Computed values

According to HSE06, RhSn12Ge2TaO32 in Fmmm has a magnetic moment of 0.0 μ_B/atom.
At the r²SCAN+rVV10 level, Mg3 O12 Si4 in P-1, #2 shows a ΔEf of -2.8 eV/atom.
According to r²SCAN, In2 Nd7 Ni6 Sn1 in Amm2, #38 (remark: 4f moments left out; the magnetic order is undecided) has a magnetic moment of 0.1 μ_B/atom.
At the r²SCAN+rVV10 level, a (112)-oriented surface of Ba2 I1 O4 P1 in I4/mcm, #140 (remark: the crystal distorts in a learned potential) shows a semilocal EA of 2.40 eV and a semi-local DFT ionization potential (IP) of 6.22 eV.